First-principles data

Re_{C} in 3C-SiC (#216) (net charge +1, 2 unpaired e⁻, Re relaxes away from the ideal site, no scattering by free electrons or holes) was studied in PBEsol (partly with r2SCAN force constants) + T-matrix and Boltzmann transport (remark: the same calculation in r2SCAN missed its lab check on dopants that give free carriers; the defect's scattering is probably a little low; leaves out scattering by the defect's spin or reorientation; rough, as it's largely extrapolated to long waves; from a small supercell, whose images affect the defect strongly), where its lattice thermal conductivity at 300 K (1e21 defects/cm³) equals 33.4 W/(m K).
Within r2SCAN + T-matrix and Boltzmann transport, Mg_{Ga} in corundum-type Ga2O3 (charge state +1, free-carrier scattering neglected, defect concentration 1 × 10²⁰ cm⁻³, directionally averaged) (remark: this method missed its lab check on dopants that give free carriers) is found to have a lattice thermal conductivity at 300 K (with only the defect's mass change) of 15.9 W/(m K).
Pd_{Zn} in wurtzite ZnO (#186) (q = +1, S = 3/2, n_def = 1×10²⁰ cm⁻³, without phonon–carrier scattering, orientational average) was studied in r2SCAN + T-matrix and Boltzmann transport (remark: this method missed its lab check on dopants that give free carriers; leaves out scattering by the defect's spin or reorientation), where its lattice thermal conductivity at 300 K (with only the defect's mass change) equals 42.9 W/(m K).
Within HSE06 (partly with r2SCAN force constants) + T-matrix and Boltzmann transport, Ir_{In} in c-In2O3 (S6-symmetric In site, q = +1, 1 unpaired electron(s), no free-carrier scattering) (remark: the same calculation in r2SCAN missed its lab check on dopants that give free carriers; the defect's scattering is probably a little low; leaves out scattering by the defect's spin or reorientation) is found to have a lattice thermal conductivity at 300 K (1e17 defects/cm³) of 12.8 W/(m K), a lattice thermal conductivity at 300 K (1e18 defects/cm³) of 12.7 W/(m K), a lattice thermal conductivity at 300 K (1e19 defects/cm³) of 12.7 W/(m K), a lattice thermal conductivity at 300 K (1e20 defects/cm³) of 12.1 W/(m K) and a lattice thermal conductivity at 300 K (1e21 defects/cm³) of 9.23 W/(m K).
Ca on In's site in ZnInGaO4 (R3m) (ordered model, charge -1, no free-carrier scattering, 1e20 defects/cm³) was studied in HSE06 (partly with r2SCAN force constants) + T-matrix and Boltzmann transport (remark: the same calculation in r2SCAN missed its lab check on dopants that give free carriers; the defect's scattering is probably a little low; the real, disordered material conducts heat much less well), where its lattice thermal conductivity at 300 K (along c) equals 16.9 W/(m K).
Mo_{Al} in wurtzite AlN (#186) (q = -1, S = 4/2, without phonon–carrier scattering, orientational average) was studied in r2SCAN + T-matrix and Boltzmann transport (remark: this method missed its lab check on dopants that give free carriers; the defect's scattering is probably a little low; leaves out scattering by the defect's spin or reorientation; rough, as an atom is too loosely held to be harmonic), where its lattice thermal conductivity at 300 K (1e17 defects/cm³) equals 342 W/(m K), its lattice thermal conductivity at 300 K (1e18 defects/cm³) equals 325 W/(m K), its lattice thermal conductivity at 300 K (1e19 defects/cm³) equals 247 W/(m K), its lattice thermal conductivity at 300 K (1e20 defects/cm³) equals 103 W/(m K) and its lattice thermal conductivity at 300 K (1e21 defects/cm³) equals 25.2 W/(m K).
Within PBEsol (partly with r2SCAN force constants) + T-matrix and Boltzmann transport, Se_{C} in C (#227) (q = +1, 1 unpaired spin, defect density 1e20 cm⁻³, without phonon-carrier scattering) (remark: the same calculation in r2SCAN missed its lab check on dopants that give free carriers; leaves out scattering by the defect's spin or reorientation; from a small supercell, whose images affect the defect strongly) is found to have a lattice thermal conductivity at 300 K (free paths limited by boundaries to 20 nm) of 59.5 W/(m K), a lattice thermal conductivity at 300 K (free paths limited by boundaries to 100 nm) of 139 W/(m K) and a lattice thermal conductivity at 300 K (free paths limited by boundaries to 1000 nm) of 214 W/(m K).